Relaxed structures from a DFT study of interstitial H in amorphous In-W oxide (In:W = 5:1)

They can include metastable forms and reference structures, such as a clean host or a free molecule. Learned potentials proposed many of the starting structures, and made any amorphous part.

A periodic cell (HIn50O105W10, charge +1), relaxed in r2SCAN:
166
Lattice="13.115 0 0 0 13.115 0 0 0 13.115" pbc="T T T"
O 1.889 5.533 0.066
In 6.886 11.201 0.125
In 1.621 11.841 0.187
O 10.667 5.651 0.427
O 5.757 9.335 0.408
O 11.057 10.521 0.377
O 4.715 4.395 0.499
W 9.576 9.269 0.478
In 4.547 0.925 0.632
In 12.417 1.581 0.643
O 6.22 2.108 0.554
O 12.857 7.436 0.852
O 6.051 6.66 0.999
In 2.766 3.881 1.238
W 6.28 4.861 1.201
O 5.818 12.472 1.251
O 10.704 13.031 1.285
O 0.657 10.361 1.416
O 8.414 10.313 1.45
O 3.123 12.596 1.488
O 0.376 13.099 1.495
In 9.723 4.054 1.563
O 8.408 2.378 1.778
In 1.693 6.886 1.789
O 10.271 8.31 1.771
O 3.319 8.643 1.825
O 1.067 2.692 2.034
O 0.003 5.396 2.119
O 3.783 2.205 2.19
O 11.323 2.545 2.187
O 7.988 5.189 2.229
In 12.005 11.616 2.221
In 11.444 6.691 2.433
In 5.43 8.539 2.439
In 2.065 0.927 2.618
O 2.958 5.471 2.599
In 9.805 1.083 2.785
In 4.82 11.796 2.92
O 5.734 4.288 3.013
In 12.747 3.726 3.219
In 1.767 9.819 3.154
O 6.296 10.307 3.199
O 10.716 4.846 3.392
O 10.427 10.639 3.379
O 1.134 7.908 3.51
In 8.352 10.95 3.504
O 8.234 13.01 3.569
O 5.531 7.133 3.924
O 4.282 0.364 4.027
In 4.922 2.379 4.021
O 0.086 10.843 4.032
O 3.319 10.807 4.012
O 11.76 13.075 4.013
In 7.23 5.72 4.099
In 4.059 5.517 4.308
O 8.821 7.265 4.347
O 1.394 0.143 4.421
O 11.614 7.549 4.413
O 9.637 2.041 4.641
In 11.574 9.68 4.76
O 3.46 3.565 4.91
O 0.13 4.556 5.074
In 0.38 6.781 5.106
In 10.162 3.971 5.234
W 12.94 12.68 5.286
In 8.17 0.817 5.441
O 8.258 4.669 5.536
In 3.185 12.33 5.491
O 6.375 2.156 5.602
O 2.381 6.135 5.65
O 8.205 11.124 5.613
O 5.714 5.453 5.81
W 9.643 7.348 5.94
O 6.334 9.221 5.903
O 5.19 11.765 6.051
In 1.923 4.101 6.18
O 12.74 1.03 6.305
O 10.407 8.919 6.338
O 12.049 11.296 6.275
O 10.636 5.955 6.54
In 5.553 7.403 6.518
W 6.656 10.852 6.524
O 0.684 8.343 6.628
O 1.393 11.932 6.588
O 3.444 0.793 6.864
In 6.899 4.021 6.973
O 8.241 7.38 7.025
O 7.235 13.045 7.118
O 9.773 0.466 7.247
O 10.434 3.311 7.156
In 5.447 1.096 7.338
O 3.92 8.403 7.336
In 0.343 10.202 7.447
In 2.308 7.156 7.567
O 1.458 2.989 7.822
In 1.695 0.88 7.933
In 11.596 1.84 7.976
O 5.147 3.158 7.952
O 3.553 5.253 7.968
O 0.631 5.865 8.052
O 7.551 2.184 8.315
O 6.664 10.544 8.267
O 5.936 7.085 8.524
W 8.656 0.797 8.628
In 10.172 4.779 8.628
O 8.018 4.966 8.575
O 12.969 0.586 8.897
In 7.862 7.388 9.149
H 1.775 11.809 9.114
O 5.24 12.969 9.133
In 12.559 7.064 9.233
O 12.577 9.117 9.225
O 1.032 11.176 9.197
W 4.149 4.111 9.251
O 11.901 3.556 9.374
In 4.631 8.467 9.415
O 8.979 9.173 9.372
In 0.754 4.252 9.47
O 10.526 6.718 9.539
O 9.983 1.589 9.61
O 2.371 7.952 9.615
O 3.827 10.536 9.61
O 8.149 12.586 9.704
O 2.67 -0.001 9.789
O 3.659 2.413 9.928
O 5.469 4.733 10.237
In 10.776 9.598 10.165
In 7.643 10.584 10.152
O 2.684 4.766 10.322
W 4.414 12.107 10.409
O 6.465 8.871 10.489
O 1.132 2.486 10.589
In 7.569 4.31 10.586
In 1.792 9.791 10.583
O 10.886 11.598 10.557
In 12.746 12.565 10.618
O 9.714 4.466 10.775
O 0.178 5.981 10.926
O 7.787 6.402 11.045
W 2.466 1.511 11.175
In 10.996 2.8 11.205
O 7.54 2.34 11.255
O 5.9 11.497 11.297
In 2.344 6.575 11.366
O 4.313 7.588 11.591
O 4.128 0.328 11.748
In 9.847 6.434 11.705
O 0.296 10.826 11.779
O 1.241 0.288 11.917
O 11.586 0.775 11.9
O 10.813 8.462 11.999
O 3.113 10.929 12.009
O 8.653 10.68 12.098
In 6.429 7.654 12.188
O 1.711 8.451 12.274
In 10.134 12.354 12.424
O 12.484 3.356 12.601
O 2.924 2.309 12.735
O 8.211 0.174 12.882
O 9.659 2.688 12.86
O 8.453 8.016 12.927
In 3.693 9.143 12.935
W 7.907 1.954 13.007
O 7.395 4.335 12.987
In 12.83 5.355 13.014
In 12.815 9.198 12.979

A periodic cell (HIn50O105W10, charge +1), relaxed in HSE06:
166
Lattice="13.115 0 0 0 13.115 0 0 0 13.115" pbc="T T T"
O 1.892 5.54 0.079
In 6.871 11.173 0.125
In 1.616 11.855 0.172
O 10.666 5.66 0.408
O 5.751 9.318 0.404
O 11.051 10.526 0.378
O 6.212 2.027 0.509
W 9.578 9.276 0.467
In 12.357 1.599 0.637
O 4.717 4.352 0.56
In 4.519 0.907 0.65
O 12.866 7.459 0.866
O 6.049 6.634 0.952
W 6.278 4.858 1.222
O 5.777 12.429 1.223
In 2.761 3.873 1.264
O 10.687 13.046 1.296
O 8.411 10.298 1.443
O 0.66 10.393 1.404
O 0.337 0.007 1.455
In 9.707 4.073 1.547
O 3.086 12.621 1.496
O 10.254 8.304 1.747
O 8.389 2.403 1.755
In 1.694 6.879 1.791
O 3.322 8.64 1.804
O 1.043 2.721 2.041
O 13.092 5.409 2.101
O 3.742 2.165 2.226
O 11.296 2.555 2.192
O 7.974 5.207 2.235
In 11.993 11.641 2.227
In 11.441 6.706 2.426
In 5.411 8.547 2.432
In 1.98 0.933 2.577
O 2.925 5.452 2.626
In 9.755 1.104 2.763
In 4.836 11.798 2.925
O 5.746 4.272 3.027
In 1.762 9.833 3.134
In 12.716 3.751 3.2
O 6.287 10.294 3.189
O 10.697 4.851 3.383
O 10.414 10.654 3.367
O 1.206 7.91 3.515
In 8.341 10.951 3.487
O 8.22 13.004 3.555
O 5.525 7.095 3.845
In 4.907 2.374 4.031
O 0.076 10.833 4.004
O 3.306 10.836 3.965
O 11.817 13.064 4.025
O 4.447 0.332 4.104
In 7.223 5.747 4.101
In 4.061 5.525 4.308
O 1.43 0.154 4.412
O 8.813 7.27 4.397
O 11.656 7.576 4.379
O 9.577 2.037 4.623
In 11.554 9.7 4.74
O 3.48 3.58 4.926
O 0.152 4.585 5.027
In 0.413 6.811 5.093
In 10.11 3.957 5.212
W 12.986 12.663 5.294
In 8.107 0.815 5.411
O 8.227 4.665 5.523
In 3.208 12.331 5.477
O 6.356 2.186 5.625
O 8.15 11.086 5.575
O 2.391 6.118 5.689
O 5.71 5.491 5.816
O 6.358 9.146 5.942
W 9.66 7.351 5.965
In 1.892 4.088 6.123
O 5.122 11.614 6.11
O 12.775 1 6.315
O 10.443 8.912 6.33
O 12.075 11.281 6.262
O 10.646 5.952 6.508
W 6.638 10.797 6.527
O 1.409 11.87 6.516
In 5.538 7.378 6.607
O 0.718 8.326 6.632
O 3.45 0.767 6.884
In 6.872 4.016 6.956
O 10.5 3.325 7.122
O 8.315 7.371 7.1
O 7.184 13.014 7.061
O 9.743 0.457 7.2
In 5.447 1.111 7.361
O 3.923 8.378 7.402
In 0.352 10.178 7.426
In 2.302 7.148 7.599
O 1.501 3.026 7.811
In 1.732 0.93 7.972
In 11.608 1.836 7.966
O 5.131 3.171 7.982
O 3.642 5.339 8.061
O 0.635 5.876 8.104
O 7.522 2.124 8.282
O 6.714 10.518 8.263
W 8.661 0.781 8.589
In 10.169 4.759 8.614
O 8.023 4.882 8.552
O 5.977 7.108 8.586
O 12.994 0.594 8.891
H 1.786 11.773 9.06
In 7.882 7.46 9.192
O 12.552 9.107 9.199
O 1.05 11.147 9.164
O 5.234 12.967 9.15
W 4.162 4.136 9.286
In 12.557 7.065 9.268
O 11.907 3.539 9.373
O 9.007 9.205 9.424
In 0.753 4.25 9.478
O 10.537 6.687 9.535
In 4.63 8.46 9.46
O 9.974 1.593 9.558
O 2.356 7.963 9.64
O 3.841 10.542 9.637
O 8.175 12.57 9.655
O 2.678 0.013 9.793
O 3.657 2.427 9.958
In 10.807 9.636 10.184
In 7.647 10.603 10.165
O 5.475 4.722 10.281
O 2.677 4.765 10.336
W 4.412 12.115 10.42
O 6.475 8.892 10.515
O 1.144 2.481 10.585
In 7.584 4.322 10.56
In 1.8 9.803 10.59
O 10.906 11.621 10.582
In 12.753 12.592 10.622
O 9.719 4.468 10.758
O 0.174 5.981 10.948
O 7.809 6.404 11.04
W 2.474 1.521 11.181
O 7.551 2.37 11.244
In 10.983 2.81 11.201
O 5.896 11.516 11.302
In 2.33 6.58 11.373
O 4.314 7.598 11.582
In 9.868 6.435 11.685
O 4.11 0.324 11.758
O 0.297 10.823 11.76
O 1.246 0.284 11.895
O 11.57 0.791 11.894
O 10.823 8.476 11.994
O 3.11 10.925 12.022
O 8.645 10.711 12.11
In 6.436 7.654 12.187
O 1.713 8.459 12.274
In 10.131 12.37 12.432
O 12.462 3.365 12.601
O 2.903 2.299 12.748
O 8.237 0.216 12.859
O 9.654 2.715 12.856
O 8.46 8.048 12.894
In 3.691 9.14 12.929
W 7.896 1.977 12.987
O 7.368 4.292 13.02
In 12.833 5.354 13.02
In 12.827 9.213 12.991

A periodic cell (HIn50O105W10, charge -1), relaxed in r2SCAN:
166
Lattice="13.115 0 0 0 13.115 0 0 0 13.115" pbc="T T T"
O 1.966 5.591 0.069
In 6.924 11.19 0.173
In 1.655 11.921 0.2
O 8.12 8.079 0.264
O 5.722 9.358 0.43
O 11.111 10.444 0.355
O 4.727 4.306 0.527
O 10.708 5.615 0.454
W 9.493 9.186 0.51
In 12.352 1.532 0.631
O 6.299 2.154 0.604
In 4.599 1.002 0.706
O 12.879 7.459 0.768
O 5.956 6.594 0.98
W 6.293 4.818 1.193
O 5.84 12.5 1.25
In 2.785 3.914 1.293
O 0.713 10.366 1.346
O 10.719 13.031 1.266
O 8.512 10.491 1.451
O 3.144 12.684 1.516
O 0.357 13.101 1.509
In 9.769 4.03 1.604
O 8.482 2.352 1.782
In 1.737 6.921 1.759
O 10.27 8.308 1.828
O 3.326 8.619 1.805
O 1.08 2.753 2.024
O 0.036 5.415 2.099
O 11.354 2.52 2.235
O 7.991 5.151 2.217
In 11.984 11.546 2.154
O 3.778 2.196 2.296
In 11.496 6.718 2.398
In 5.427 8.499 2.428
In 1.988 0.967 2.583
O 2.961 5.49 2.646
In 9.84 1.04 2.844
In 4.872 11.802 2.908
O 5.755 4.264 3.035
In 1.762 9.819 3.105
In 12.769 3.757 3.228
O 6.295 10.262 3.17
O 10.753 4.837 3.411
O 10.429 10.646 3.395
O 1.105 7.916 3.454
In 8.352 10.912 3.531
O 8.233 12.981 3.546
O 5.549 7.082 3.892
O 0.075 10.845 3.938
O 3.29 10.874 3.891
O 11.762 13.086 3.913
In 4.96 2.396 4.068
In 7.238 5.686 4.098
O 4.575 0.315 4.184
O 8.803 7.211 4.32
O 1.412 0.194 4.406
In 4.076 5.526 4.354
O 11.638 7.521 4.394
O 9.549 2.017 4.678
In 11.596 9.639 4.713
O 3.496 3.569 4.983
O 0.203 4.583 5.062
In 0.426 6.786 5.091
W 12.911 12.657 5.208
In 10.194 3.912 5.252
In 8.055 0.728 5.435
In 3.187 12.361 5.414
O 8.322 4.69 5.55
O 6.388 2.224 5.649
O 8.034 11.109 5.586
O 2.438 6.173 5.673
O 5.763 5.445 5.852
W 9.629 7.312 5.911
O 6.426 9.109 5.977
O 10.299 8.932 6.208
O 4.853 11.295 6.172
O 12.013 11.285 6.164
O 12.637 0.929 6.267
In 1.972 4.128 6.27
O 0.831 8.42 6.439
O 1.372 11.81 6.429
O 10.675 5.97 6.546
W 6.511 10.812 6.574
In 5.662 7.341 6.654
O 6.852 12.887 6.89
O 3.367 0.642 7.009
In 6.987 3.985 6.98
O 8.261 7.306 7.041
O 9.571 0.251 7.085
O 10.645 3.313 7.166
In 5.365 1.135 7.386
In 0.26 10.163 7.41
O 4 8.322 7.527
In 2.281 7.233 7.573
O 1.12 3.069 7.783
In 12.241 2.238 7.925
O 3.471 5.045 7.902
O 5.296 3.165 8.049
O 0.619 5.981 8.075
O 7.708 2.108 8.182
In 1.754 13.1 8.151
O 6.544 10.487 8.342
W 8.883 0.822 8.599
In 10.289 4.826 8.617
O 8.112 4.942 8.59
O 6.071 7.103 8.659
O 12.127 9.078 8.651
O 13.101 0.671 8.972
O 0.955 11.237 9.07
In 8.029 7.391 9.197
O 5.245 13.048 9.225
W 4.207 4.115 9.309
O 9.004 9.229 9.281
In 12.743 7.269 9.406
In 4.884 8.657 9.435
O 10.259 1.571 9.472
O 11.992 3.714 9.483
In 0.866 4.402 9.488
O 10.618 6.717 9.642
O 1.862 8.052 9.584
O 8.246 12.627 9.634
O 3.88 10.586 9.689
O 3.687 2.484 9.943
O 2.724 0.013 10.041
In 7.738 10.648 10.131
In 10.802 9.485 10.178
O 5.543 4.773 10.275
O 2.815 4.942 10.339
In 1.873 10.015 10.498
W 4.478 12.183 10.539
In 12.705 12.532 10.548
In 7.607 4.329 10.601
O 6.601 8.949 10.612
O 10.888 11.497 10.592
O 1.242 2.68 10.678
O 9.735 4.394 10.756
O 0.249 5.961 10.992
O 7.877 6.446 11.127
H 12.499 8.638 11.075
In 11.055 2.766 11.18
W 2.459 1.575 11.272
O 7.595 2.334 11.251
In 2.337 6.724 11.366
O 5.989 11.565 11.351
O 4.315 7.725 11.45
In 9.936 6.301 11.701
O 4.239 0.466 11.815
O 0.432 11.014 11.775
O 11.564 0.732 11.869
O 10.299 8.401 12.037
O 1.204 0.487 12.051
O 8.641 10.657 12.106
O 3.22 11.087 12.062
In 6.411 7.644 12.205
O 1.828 8.61 12.254
In 10.16 12.25 12.455
O 12.479 3.329 12.64
O 2.993 2.375 12.81
O 8.251 0.175 12.875
O 9.707 2.686 12.856
In 3.719 9.246 12.93
In 12.882 9.244 12.864
W 7.971 1.944 13.005
O 7.41 4.364 12.954
In 12.899 5.325 13.025

A periodic cell (HIn50O105W10, charge -1), relaxed in HSE06:
166
Lattice="13.115 0 0 0 13.115 0 0 0 13.115" pbc="T T T"
O 1.972 5.594 0.074
O 8.116 8.109 0.245
In 6.91 11.171 0.178
In 1.647 11.939 0.184
O 10.715 5.623 0.438
O 5.713 9.349 0.425
O 11.102 10.447 0.355
W 9.489 9.196 0.499
In 12.307 1.548 0.641
O 6.306 2.071 0.561
O 4.748 4.268 0.571
In 4.585 0.984 0.706
O 12.895 7.479 0.786
O 5.959 6.576 0.934
W 6.3 4.825 1.211
O 5.81 12.47 1.239
In 2.795 3.906 1.31
O 0.711 10.399 1.338
O 10.708 13.043 1.282
O 8.502 10.485 1.448
O 0.341 0.013 1.479
O 3.117 12.702 1.503
In 9.764 4.048 1.602
O 8.479 2.373 1.771
In 1.746 6.918 1.756
O 10.251 8.298 1.798
O 3.329 8.63 1.784
O 1.095 2.776 2.068
O 0.024 5.426 2.085
O 7.988 5.179 2.223
In 11.977 11.568 2.156
O 3.774 2.178 2.299
O 11.348 2.532 2.252
In 11.497 6.729 2.381
In 5.404 8.521 2.428
In 1.965 0.969 2.574
O 2.96 5.488 2.646
In 9.813 1.062 2.842
In 4.87 11.812 2.917
O 5.777 4.256 3.039
In 1.754 9.837 3.084
In 12.764 3.783 3.225
O 6.28 10.268 3.161
O 10.747 4.839 3.411
O 10.42 10.651 3.376
O 1.184 7.923 3.457
In 8.347 10.922 3.518
O 8.241 12.979 3.567
O 5.546 7.056 3.819
O 0.062 10.841 3.917
O 3.277 10.889 3.86
O 11.778 13.082 3.927
In 4.935 2.397 4.072
In 7.234 5.708 4.103
O 4.572 0.311 4.191
In 4.075 5.547 4.348
O 11.682 7.551 4.346
O 1.415 0.178 4.393
O 8.789 7.223 4.386
O 9.524 2.019 4.68
In 11.577 9.652 4.688
O 3.504 3.599 4.981
O 0.247 4.63 5.024
In 0.454 6.815 5.065
In 10.157 3.913 5.246
W 12.926 12.647 5.205
In 8.029 0.746 5.432
In 3.193 12.341 5.412
O 8.285 4.666 5.536
O 6.362 2.221 5.648
O 8.004 11.014 5.563
O 2.455 6.196 5.696
O 5.759 5.475 5.851
W 9.637 7.323 5.953
O 6.386 9.05 6.009
O 12.028 11.269 6.149
O 10.358 8.918 6.222
O 4.827 11.222 6.159
O 12.657 0.903 6.269
In 1.976 4.157 6.254
O 1.374 11.796 6.415
O 10.674 5.965 6.512
O 0.817 8.418 6.455
W 6.491 10.767 6.554
In 5.63 7.311 6.728
O 6.795 12.843 6.793
O 3.377 0.594 7.019
In 6.957 3.965 6.966
O 9.55 0.223 7.081
O 10.704 3.335 7.139
O 8.325 7.315 7.126
In 5.365 1.105 7.388
In 0.233 10.157 7.412
In 2.243 7.256 7.589
O 3.987 8.278 7.601
O 1.116 3.118 7.764
In 12.277 2.244 7.915
O 3.5 5.013 7.902
O 7.694 2.034 8.147
O 5.294 3.13 8.06
O 0.622 5.997 8.116
In 1.765 13.048 8.152
O 6.576 10.489 8.318
W 8.9 0.81 8.594
O 8.118 4.839 8.563
In 10.281 4.799 8.618
O 6.1 7.117 8.702
O 12.142 9.085 8.702
O 0.011 0.664 8.962
O 0.969 11.216 9.055
In 8.028 7.482 9.248
O 5.249 13.015 9.232
W 4.209 4.102 9.308
O 9.028 9.279 9.327
In 12.727 7.264 9.432
O 10.255 1.586 9.456
O 11.998 3.698 9.486
In 0.864 4.406 9.494
In 4.872 8.64 9.478
O 10.628 6.688 9.635
O 1.847 8.055 9.608
O 8.258 12.625 9.621
O 3.886 10.576 9.714
O 2.744 0.015 10.031
O 3.694 2.484 9.96
In 7.725 10.674 10.139
O 5.549 4.761 10.249
In 10.824 9.533 10.212
O 2.824 4.952 10.323
In 1.862 10.012 10.5
W 4.471 12.177 10.544
In 7.616 4.337 10.573
O 6.613 8.955 10.614
O 10.909 11.531 10.618
In 12.715 12.567 10.564
O 1.266 2.682 10.671
O 9.738 4.403 10.754
O 0.251 5.958 11.008
O 7.887 6.446 11.12
H 12.489 8.64 11.109
O 7.622 2.362 11.243
In 11.053 2.78 11.187
W 2.468 1.577 11.268
In 2.329 6.723 11.367
O 5.976 11.568 11.363
O 4.317 7.733 11.452
In 9.947 6.304 11.686
O 4.228 0.462 11.813
O 0.433 11.017 11.763
O 11.558 0.75 11.879
O 1.212 0.475 12.005
O 10.281 8.41 12.028
O 8.633 10.684 12.114
O 3.212 11.086 12.065
In 6.414 7.65 12.207
O 1.833 8.611 12.253
In 10.159 12.267 12.466
O 12.478 3.332 12.649
O 2.973 2.362 12.81
O 8.287 0.215 12.855
O 9.716 2.715 12.865
In 3.715 9.252 12.922
In 12.897 9.255 12.879
W 7.976 1.968 12.991
O 7.398 4.321 12.989
In 12.909 5.321 13.031

A periodic cell (HIn50O105W10, charge +1), relaxed in r2SCAN:
166
Lattice="13.115 0 0 0 13.115 0 0 0 13.115" pbc="T T T"
O 1.9 5.574 0.091
In 1.618 11.866 0.13
In 6.918 11.196 0.161
O 5.742 9.348 0.377
O 11.079 10.523 0.377
O 4.693 4.38 0.536
O 10.665 5.66 0.461
W 9.595 9.268 0.489
In 12.337 1.584 0.643
O 6.242 2.17 0.589
In 4.567 1.004 0.702
O 12.883 7.459 0.856
O 6.051 6.639 0.983
W 6.28 4.837 1.203
O 5.808 12.497 1.205
In 2.751 3.898 1.286
O 10.69 13.05 1.266
O 0.704 10.381 1.36
O 3.109 12.635 1.436
O 0.336 13.096 1.441
O 8.427 10.302 1.459
In 9.734 4.045 1.587
O 3.299 8.64 1.749
O 8.428 2.374 1.778
In 1.706 6.897 1.815
O 10.285 8.315 1.786
O 1.035 2.724 2.011
O 13.111 5.412 2.138
O 11.307 2.528 2.238
O 7.985 5.177 2.224
In 11.974 11.605 2.196
O 3.735 2.164 2.296
In 11.435 6.685 2.446
In 5.389 8.511 2.409
In 1.952 0.924 2.55
O 2.93 5.457 2.658
In 9.784 1.052 2.822
In 4.836 11.803 2.862
O 5.743 4.262 3.017
In 1.757 9.831 3.118
O 6.261 10.279 3.125
In 12.735 3.739 3.24
O 10.707 4.827 3.421
O 10.396 10.629 3.38
O 1.17 7.921 3.532
In 8.313 10.896 3.54
O 8.197 12.964 3.496
O 5.517 7.088 3.865
O 3.312 10.851 3.905
O 11.768 13.07 3.938
O 0.048 10.826 3.954
In 4.932 2.38 4.065
In 7.231 5.728 4.09
O 4.583 0.28 4.186
O 1.42 0.139 4.385
In 4.054 5.519 4.356
O 8.827 7.26 4.362
O 11.625 7.531 4.412
O 9.505 1.987 4.676
In 11.549 9.653 4.743
O 3.48 3.562 4.993
O 0.143 4.555 5.083
In 0.388 6.775 5.109
In 10.131 3.885 5.24
W 12.937 12.638 5.223
In 8.018 0.693 5.407
In 3.231 12.316 5.451
O 6.367 2.266 5.644
O 8.305 4.75 5.563
O 8.004 11.118 5.573
O 2.375 6.138 5.68
O 5.729 5.469 5.816
O 6.358 9.162 5.835
W 9.627 7.313 5.969
In 1.921 4.089 6.238
O 12.024 11.26 6.217
O 12.676 0.922 6.274
O 10.401 8.881 6.346
O 1.38 11.803 6.435
O 4.654 11.18 6.544
O 10.648 5.955 6.601
In 5.635 7.401 6.568
O 0.673 8.364 6.609
W 6.447 10.825 6.552
O 6.63 12.849 6.645
In 6.906 4.006 6.934
O 3.337 0.703 6.969
O 9.429 0.236 7.148
O 8.229 7.353 7.067
O 10.575 3.273 7.152
In 5.332 1.18 7.371
O 3.976 8.347 7.402
In 0.265 10.184 7.469
In 2.291 7.206 7.566
O 1.115 3.057 7.8
In 12.2 2.262 7.907
O 5.195 3.203 8.032
O 3.454 5.164 7.973
In 1.712 0.094 8.097
O 0.628 5.965 8.101
O 7.504 1.967 8.216
O 6.738 10.466 8.251
H 4.098 10.76 8.392
O 8.025 4.811 8.569
In 10.153 4.757 8.617
O 5.983 7.011 8.578
W 8.803 0.83 8.679
O 13.056 0.702 8.959
O 0.985 11.316 9.067
In 7.898 7.454 9.186
O 5.292 13.027 9.202
W 4.172 4.15 9.312
In 12.47 7.051 9.27
O 12.6 9.101 9.314
O 9.008 9.222 9.386
O 3.951 10.622 9.358
O 10.155 1.675 9.505
O 11.949 3.767 9.46
In 0.841 4.378 9.514
In 4.649 8.363 9.472
O 10.441 6.733 9.556
O 2.407 8.032 9.617
O 8.208 12.611 9.706
O 2.773 0.051 9.958
O 3.652 2.482 9.957
In 10.786 9.621 10.214
In 7.665 10.62 10.155
O 5.483 4.792 10.303
O 2.739 4.868 10.39
In 1.695 9.9 10.421
O 6.48 8.889 10.497
W 4.468 12.231 10.52
In 7.567 4.319 10.607
O 10.868 11.624 10.553
In 12.727 12.583 10.566
O 1.159 2.634 10.703
O 9.704 4.471 10.798
O 0.186 6.059 10.975
O 7.793 6.417 11.043
W 2.451 1.59 11.224
O 7.567 2.329 11.247
In 11.018 2.835 11.195
O 5.941 11.502 11.327
In 2.315 6.669 11.402
O 4.321 7.603 11.595
In 9.838 6.426 11.734
O 4.265 0.445 11.796
O 0.304 10.896 11.758
O 3.183 10.975 11.785
O 1.24 0.365 11.932
O 11.579 0.795 11.874
O 10.833 8.461 12.019
O 8.673 10.684 12.107
In 6.444 7.66 12.203
O 1.717 8.583 12.2
In 10.132 12.371 12.419
O 12.448 3.382 12.645
O 2.95 2.33 12.803
O 8.201 0.181 12.889
O 9.673 2.679 12.861
O 8.473 8.013 12.935
In 3.688 9.209 12.87
W 7.923 1.962 13.013
O 7.395 4.341 12.972
In 12.838 5.375 13.041
In 12.846 9.212 12.955

A periodic cell (HIn50O105W10, charge +1), relaxed in HSE06:
166
Lattice="13.115 0 0 0 13.115 0 0 0 13.115" pbc="T T T"
O 1.903 5.578 0.096
In 1.607 11.887 0.121
In 6.904 11.173 0.168
O 10.666 5.667 0.442
O 5.738 9.335 0.376
O 11.071 10.525 0.385
W 9.597 9.274 0.479
In 12.306 1.598 0.647
O 6.243 2.099 0.565
O 4.705 4.353 0.578
In 4.55 0.987 0.704
O 6.054 6.625 0.947
O 12.893 7.478 0.867
W 6.281 4.845 1.22
O 5.777 12.462 1.194
In 2.755 3.892 1.299
O 10.676 13.06 1.281
O 0.316 0.004 1.424
O 0.708 10.408 1.351
O 3.082 12.652 1.425
O 8.419 10.279 1.456
In 9.724 4.064 1.581
O 3.307 8.647 1.731
O 8.421 2.399 1.769
In 1.71 6.892 1.808
O 10.265 8.301 1.759
O 1.042 2.738 2.041
O 13.094 5.42 2.115
O 11.298 2.538 2.243
O 7.976 5.199 2.23
In 11.964 11.628 2.2
O 3.726 2.15 2.295
In 11.438 6.696 2.436
In 5.374 8.527 2.407
In 1.931 0.926 2.543
O 2.917 5.451 2.664
In 9.752 1.077 2.812
In 4.837 11.809 2.872
O 5.756 4.256 3.026
In 1.749 9.844 3.1
O 6.25 10.281 3.124
In 12.723 3.76 3.22
O 10.697 4.833 3.414
O 10.386 10.635 3.364
O 1.238 7.925 3.526
In 8.309 10.909 3.523
O 8.201 12.966 3.513
O 5.514 7.066 3.805
O 0.037 10.82 3.934
O 3.3 10.863 3.88
O 11.784 13.06 3.958
In 4.909 2.38 4.065
In 7.226 5.744 4.093
O 4.572 0.281 4.181
In 4.054 5.533 4.348
O 1.421 0.125 4.373
O 8.816 7.26 4.411
O 11.67 7.563 4.371
O 9.482 1.993 4.67
In 11.528 9.668 4.723
O 3.486 3.582 4.991
O 0.169 4.599 5.03
In 0.42 6.812 5.088
In 10.098 3.888 5.229
W 12.954 12.623 5.221
In 8 0.71 5.405
In 3.241 12.3 5.447
O 8.265 4.716 5.545
O 6.34 2.258 5.649
O 7.989 11.061 5.551
O 2.386 6.139 5.703
O 5.723 5.499 5.816
O 6.354 9.119 5.885
W 9.627 7.325 6
In 1.897 4.099 6.187
O 12.047 11.237 6.205
O 12.701 0.891 6.277
O 10.426 8.88 6.339
O 1.391 11.782 6.42
W 6.456 10.799 6.543
O 4.673 11.149 6.508
O 10.638 5.96 6.571
In 5.617 7.383 6.63
O 0.704 8.356 6.61
O 6.618 12.829 6.602
In 6.869 3.998 6.919
O 3.35 0.648 6.987
O 9.411 0.243 7.145
O 10.653 3.305 7.12
O 8.273 7.349 7.131
In 5.336 1.153 7.376
O 3.972 8.324 7.451
In 0.264 10.161 7.46
In 2.283 7.202 7.589
O 1.112 3.116 7.773
In 12.241 2.261 7.896
O 5.169 3.184 8.033
O 3.517 5.211 8.014
In 1.73 0.021 8.107
O 7.465 1.904 8.224
O 0.632 5.989 8.153
O 6.767 10.491 8.241
H 4.123 10.749 8.414
O 8.037 4.709 8.542
In 10.157 4.73 8.614
O 6.01 7.032 8.618
W 8.793 0.818 8.678
O 13.085 0.687 8.947
O 0.997 11.274 9.052
In 7.899 7.519 9.225
O 5.289 13.012 9.22
W 4.177 4.151 9.315
In 12.466 7.055 9.312
O 12.566 9.095 9.294
O 9.022 9.25 9.431
O 3.971 10.621 9.374
O 10.118 1.697 9.493
O 11.955 3.74 9.465
In 0.837 4.379 9.518
In 4.643 8.352 9.501
O 10.451 6.701 9.556
O 2.401 8.041 9.639
O 8.236 12.597 9.704
O 2.782 0.045 9.96
O 3.647 2.485 9.972
In 10.803 9.656 10.232
In 7.659 10.635 10.167
O 5.49 4.772 10.294
O 2.735 4.863 10.386
In 1.701 9.902 10.435
O 6.482 8.903 10.509
W 4.467 12.229 10.531
In 7.578 4.322 10.579
O 10.887 11.642 10.586
In 12.729 12.61 10.578
O 1.17 2.628 10.694
O 9.704 4.474 10.787
O 0.185 6.054 10.997
O 7.8 6.414 11.036
W 2.455 1.595 11.218
In 11.008 2.842 11.2
O 7.57 2.356 11.25
O 5.931 11.51 11.339
In 2.311 6.665 11.404
O 4.323 7.608 11.593
In 9.844 6.425 11.72
O 4.251 0.441 11.798
O 0.307 10.896 11.751
O 3.185 10.967 11.786
O 1.243 0.36 11.906
O 11.566 0.808 11.881
O 10.844 8.479 12.015
O 8.664 10.71 12.123
In 6.449 7.663 12.203
O 1.718 8.581 12.202
In 10.126 12.388 12.433
O 12.439 3.385 12.649
O 2.931 2.323 12.797
O 8.225 0.219 12.879
O 9.669 2.709 12.864
O 8.484 8.04 12.893
In 3.687 9.204 12.864
W 7.918 1.985 13.004
O 7.375 4.308 13.005
In 12.841 5.372 13.044
In 12.857 9.224 12.968
